Within GFN1-xTB (tight binding), NbTi3O8 (No. 186) is found to have a density of states within about 0.4 eV of the Fermi level of 0.404 states/eV per atom and an energy relative to the C2/m structure of 136.5 meV/atom. Within HSE06@PBE, Mg4SnSiO8 (No. 216) (-2.4% biaxial strain parallel to (001)) is found to have a calculated smallest direct gap of 5.114 eV. Sr2SeSO2 (No. 9) was studied in GGA-PBEsol, where its lattice constant a equals 15.08 Å, its lattice constant b equals 8.259 Å, its lattice constant c equals 9.792 Å, its density equals 4.213 g/cm³, its mean distance to the nearest neighbour equals 2.016 Å and its β of the conventional cell equals 124.6 °. Within GGA-PBEsol, ordered Sc0.5Al0.5N (No. 156) (at a pressure of 10 GPa) is found to have a change in volume of -9.697 %. NaSb3O9 (No. 191) was studied in GGA-PBE, where its density of states within about 0.4 eV of the Fermi level equals 0.509 states/eV per atom. Within GGA-PBEsol, Co2Ni2SiGe3 (No. 6) (-3% axial strain in the [010] direction) is found to have a volume of 12.5 Å³ per atom. MoSeTe (No. 187) was studied in PBE+D3(BJ), where its bulk modulus equals 53 GPa. Nb3WO8 (No. 65) was studied in r²SCAN, where its longest distance from W to its first shell of neighbours equals 2.032 Å.